{"compound": "Co2 Fe1(0001) slab", "space_group": "P3̄m1", "system": "6.2 Å film", "method": "PW91", "density of electronic states g(E) within roughly 0.2 eV on either side of the Fermi level [states/eV per atom]": 1.132, "spin polarization ratio near the Fermi energy [%]": -71.02, "maximum local spin moment [μB]": 2.568}
{"compound": "Ag(001) slab", "system": "8.2 Å film", "method": "DFT (r2SCAN)", "density of electronic states g(E) within roughly 0.2 eV on either side of the Fermi level [states/eV per atom]": 0.265}
{"compound": "oP10-FeB₄(010) slab", "system": "5.3 Å film", "method": "DFT (LDA)", "remark": "doubtful", "density of electronic states g(E) within roughly 0.2 eV on either side of the Fermi level [states/eV per atom]": 0.469}
{"compound": "Co", "system": "(0001) slab, about 14 Å thick, with Ni for the outermost Co", "method": "vdW-DF-C09", "density of electronic states g(E) within roughly 0.2 eV on either side of the Fermi level [states/eV per atom]": 1.111, "spin polarization ratio near the Fermi energy [%]": -70.18, "maximum local spin moment [μB]": 1.629}
{"compound": "In1 Nb1 Si2(112̄0) slab", "space_group": "R3m", "system": "6.9 Å film", "method": "DFT-PBEsol", "density of electronic states g(E) within roughly 0.2 eV on either side of the Fermi level [states/eV per atom]": 0.499}
{"compound": "Be2 Ca1 Ge2(100) slab", "space_group": "P4/nmm", "system": "10.1 Å film", "method": "DFT-PBE", "density of electronic states g(E) within roughly 0.2 eV on either side of the Fermi level [states/eV per atom]": 0.347}
{"compound": "La1 Sb1 Te1(100) slab", "space_group": "P4/nmm", "system": "6.5 Å film", "method": "DFT-PBEsol", "density of electronic states g(E) within roughly 0.2 eV on either side of the Fermi level [states/eV per atom]": 0.772}
{"compound": "ordered Ge₀.₂₅Si₀.₇₅", "space_group": "C2", "method": "DFT (LDA)", "density of electronic states g(E) within roughly 0.2 eV on either side of the Fermi level [states/eV per atom]": 0.113}
{"compound": "Ce1 Pt2 Si2(100) slab", "space_group": "P4/nmm", "system": "6.3 Å film", "method": "DFT-PBEsol", "density of electronic states g(E) within roughly 0.2 eV on either side of the Fermi level [states/eV per atom]": 1.848}
{"compound": "Li1 Pd3(111) slab", "space_group": "Pm3̄m", "system": "9.0 Å film", "method": "DFT (LDA)", "density of electronic states g(E) within roughly 0.2 eV on either side of the Fermi level [states/eV per atom]": 1.120}
{"compound": "N2 Nb1 Zr1(112̄0) slab", "space_group": "P6̄m2", "system": "9.1 Å film", "method": "DFT (r2SCAN)", "density of electronic states g(E) within roughly 0.2 eV on either side of the Fermi level [states/eV per atom]": 0.493}
{"compound": "B2 FeCo", "space_group": "Pm-3m", "system": "(110) surface, 7.9 Å film", "method": "DFT-PBEsol", "density of electronic states g(E) within roughly 0.2 eV on either side of the Fermi level [states/eV per atom]": 0.674, "spin polarization ratio near the Fermi energy [%]": -56.79, "maximum local spin moment [μB]": 2.837}
{"compound": "Mo1 N1 Ti1(100) slab", "space_group": "I4̄m2", "system": "4.2 Å film", "method": "DFT-PBE", "density of electronic states g(E) within roughly 0.2 eV on either side of the Fermi level [states/eV per atom]": 0.698}
{"compound": "Al2 Pd1", "system": "(111) slab, about 14 Å thick, with Sc for the outermost Al", "method": "rev-vdW-DF2", "remark": "doubtful", "density of electronic states g(E) within roughly 0.2 eV on either side of the Fermi level [states/eV per atom]": 0.724}
{"compound": "rocksalt LuBi(001) slab", "system": "6.2 Å film", "method": "DFT-PBE", "remark": "doubtful", "density of electronic states g(E) within roughly 0.2 eV on either side of the Fermi level [states/eV per atom]": 0.086}
{"compound": "ordered Hf₀.₅Zr₀.₅N(110) slab", "space_group": "P4/mmm", "system": "4.5 Å film", "method": "DFT-PBEsol", "density of electronic states g(E) within roughly 0.2 eV on either side of the Fermi level [states/eV per atom]": 0.486}